Computed values

At the optB88-vdW//rev-vdW-DF2 level, the decomposition of surface-bound SiCl3 to surface-bound SiCl2 and chlorine adatom on Mo(321) (remark: the same calculation in rev-vdW-DF2 missed its lab check; a reactant or product has no intact minimum; further bonds break past the saddle) shows an activation energy from the adsorbed reactant of 0.07 eV.
At the r²SCAN+rVV10 level, the band of the antisymmetric Si-H stretch of SiH3 bonded to Ge (4 modes per cell) at the reacting site after the step Si2H6(g) → SiH3* + SiH3* (at the two atoms of one dimer (bare Ge and bare Ge)) on otherwise H-terminated Si(001)-2×1 (cell area 2.4 nm²) (remark: the product may have lower forms) shows an intensity-weighted ⟨ν̃_harm⟩ of 2217 cm-1, an anharmonic frequency (Morse estimate) of 2140 cm-1 and a ν̃_harm with H replaced by ²H of 1602 cm-1.
According to CCSD(T)//PBE0-D3(BJ), the gas-phase reaction cyclo[CH(SiCl3)CHCHCHCH] → cyclo[C(SiCl2)CHCHCHCH] + HCl (remark: the same calculation in ωB97M-V missed its lab check on main-group barriers) has a single-step activation enthalpy at 298 K of 300.1 kJ mol⁻¹.
At the PBEsol + non-self-consistent spin-orbit coupling on rescaled r²SCAN geometries level, a suspended 0.57 nm diameter [100]-oriented nanowire of RuSi (Pm-3m) (6 atoms per unit cell, composition Ru3Si3, T = 300 K, transport along the wire axis) (remark: not checked against measurements) shows a ballistic Landauer conductance of 2.54 G₀, a ballistic conductance per unit cross-sectional area of 0.775 ×10¹⁵ S/m², a ballistic conductance per unit area normalised by its bulk value of 1.76 and a ratio of electrical conductivity to that of the bulk for a common constant relaxation time of 0.743.
At the r²SCAN+rVV10//rev-vdW-DF2 level, the reaction IrCl* → Ir* + Cl* on Ir(111) precovered with 16.5 Si per nm² (1.03 nm² cell) (remark: the same calculation in rev-vdW-DF2 missed its lab check on clean surfaces' barriers; the surface itself rearranges; the layer rearranges into a lower form than its reference; an adsorbed state may be short-lived; the layer has a lower arrangement that the search missed; the saddle has no imaginary mode on a rigid slab; counts from the reactant's rearranged layer; the top may be too high, as its layer is in a higher form than the reactant's; the layer is metastable) shows an activation energy from the adsorbed reactant of 0.67 eV.
At the HSE06 on r²SCAN+rVV10 geometries level, an unsupported 4-cation-layer ZrO2 (011) slab cleaved from the monoclinic P21/c phase (zero adsorbate coverage) (remark: not checked against measurements; the k-mesh can miss a band edge) shows an IP (average of both sides) of 7.09 eV, an average electron affinity (EA) of the top and bottom surfaces of 1.75 eV and a computed E_gap (counting any surface states) of 5.3 eV.
At the B2GP-PLYP-D3(BJ)//ωB97X-D3(BJ) level, the gas-phase dissociative ionization e⁻ + C2F5CN → CF3CFCN + F⁺ + 2 e⁻ (parent molecule: pentafluoropropionitrile) (remark: this method's mean absolute error is over its lab check's limit) shows a thermochemical threshold at 0 K of 21.86 eV.
According to PW6B95-D3(BJ)//ωB97X-D3(BJ), an intermediate species in the vapor-phase ligand exchange of TaF5 with BCl3 producing TaClF4 and BCl2F (total spin 0, having both the existing and the new bonds) (remark: not checked against measurements) has an enthalpy at 298 K with respect to the infinitely separated reactants of -24.4 kJ mol⁻¹.